Simulation summary

amorphous In-Ga-Zn-O (In:Ga:Zn = 1:3:6), Zn atom (bonded to 4 O; 3.96 Å from the defect) at an O vacancy (charge +2; the missing O was bonded to 1 In, 2 Ga and 1 Zn; nearest metals Zn at 2.3 Å, In at 2.6 Å, Ga at 2.8 Å, Ga at 2.9 Å and Ga at 3.1 Å) by HSE06 on r2SCAN geometries (remark: such values missed their lab check; a learned potential made the glass; the sign means little, as η is near 1) -> quadrupole coupling C_Q of ⁶⁷Zn -21.0 MHz
Cd_i in amorphous InGaZnO$_{4}$, E$_{F}$ − E$_{VBM}$ = E$_{g}$/2 by DFT (r2SCAN) (remark: not checked against measurements; a learned potential made the glass) -> most stable charge state 2 e
overall reaction Mo(CH$_{2}$CHCH$_{2}$)$_{4}$(g) + 6 HCHO(g) → Mo(s) + 6 C$_{2}$H$_{2}$(g) + 6 CO(g) + 10 H$_{2}$(g) by ωB97M-V with measured sublimation enthalpies (remark: this method missed its lab check) -> reaction enthalpy at 298 K 11.15 eV
hydroxylated monoclinic ZrO2(-111), with 4.5 bridging OH per nm², reaction O-H* + HfCp(OMe)3 → O-Hf(OMe)3* + CpH (HfCp(OMe)3 = (cyclopentadienyl)trimethoxohafnium), 1.33 nm² cell by optB88-vdW//r2SCAN+rVV10 (remark: r2SCAN+rVV10 missed its lab check on barriers; includes a rearrangement of the surface) -> activation barrier (from the adsorbed state) 0.72 eV
gaseous CH3NCH2, 10 Pa partial pressure, N$_{2}$ buffer gas at 100 Pa by unimolecular rate theory on PBE0-D3(BJ) (remark: the same calculation in ωB97M-V missed its lab check on main-group rates; faster routes may be missing) -> log10 of an upper bound on the total one-step unimolecular decomposition rate in s⁻¹ (100 °C) -24.8, log10 of an upper bound on the total one-step unimolecular decomposition rate in s⁻¹ (200 °C) -16.3, log10 of an upper bound on the total one-step unimolecular decomposition rate in s⁻¹ (300 °C) -10.9, log10 of an upper bound on the total one-step unimolecular decomposition rate in s⁻¹ (400 °C) -7.1, temperature at which an upper bound on the total one-step unimolecular decomposition rate reaches 0.01 s⁻¹ 620 °C
Pca2₁ Hf$_{0.5}$Zr$_{0.5}$O$_{2}$ with 6.25% Ga on cation sites, compensated by vacancies on 1.56% of O sites, (111)-oriented film, ε = +2% (biaxial), one Hf$_{15}$Zr$_{15}$Ga$_{2}$O$_{63}$ special quasirandom structure, monodomain, x1 along the long cell axis, x3 along P referenced to fluorite by DFT-PBEsol (remark: not checked against measurements; functionals disagree widely) -> piezoelectric constant d33,f of a clamped film (along its normal) -0.39 pm/V
the reaction CH2CH* → CH2* + CH* on Ni/Si-terminated NiSi(010) (axes b < a < c) by RPBE//rev-vdW-DF2 (remark: not checked against measurements) -> reaction energy (each species adsorbed separately) -0.27 eV
e + SeO$_{2}$(OH)$_{2}$ → OH + SeO$_{2}$(OH)+ + 2e (dissociative ionization, gas phase) by ωB97M-V//ωB97X-D3(BJ) (remark: not checked against measurements) -> thermochemical threshold energy at 0 K 13.22 eV
monoclinic hafnium oxide (P2$_{1}$/c, No. 14), Te$_{\mathrm{O}}$, at the O site with 4 Hf neighbors (average distance 2.20 Å), spin moment 1 μB in the +3 charge state and 0 μB in the +2 charge state, with the +2 charge state in a metastable structure by DD-r2SCAN (remark: it has rearranged away from the named sites; one charge is never the lowest (negative U)) -> transition level above valence band (+3/+2) 2.81 eV, transition level below conduction band (+3/+2) 3.77 eV
strontium- and tin-codoped wurtzite AlN, with 12.5% and 12.5% of cation sites occupied, respectively, no applied stress, one SQS realization with cell contents Al$_{36}$Sr$_{6}$Sn$_{6}$N$_{48}$ by r2SCAN+rVV10 -> effective coordination number of N 3.5, mean bond length of N 1.930 Å
Mg–I pair (neutral atoms, isolated), most stable electronic state found, E = 0 for the dissociated atoms by scalar-relativistic LDA (remark: not checked against measurements) -> interaction energy (0.5 Å apart) 1206.0 eV, interaction energy (0.6 Å apart) 710.2 eV, interaction energy (0.7 Å apart) 440.8 eV, interaction energy (0.8 Å apart) 272.1 eV, interaction energy (0.9 Å apart) 170.1 eV, interaction energy (1 Å apart) 109.6 eV
GeS$_{2}$ (amorphous), one He atom, transition state with closest guest–host pair He···S at 2.75 Å, in one cell's bottleneck centred 2.71 Å from the nearest atom of the glass without the guest by r2SCAN+rVV10 (remark: a learned potential made the glass) -> harmonic wavenumber of the guest with the glass held still (highest mode) 300 cm-1, harmonic wavenumber of the guest with the glass held still (2nd highest mode) 220 cm-1